Calculated properties

According to r²SCAN, ZrO2 (zirconia) (space group #29) (polar orthorhombic, shortest axis b and longest a, shear system (001)[010], other five stress components relaxed) has a Zr-O bond length (most elongated bond of this type) under a shear strain of 8.8% of 2.388 Å and a Zr-O bond length (most elongated bond of this type) under a shear strain of 9.6% of 2.423 Å.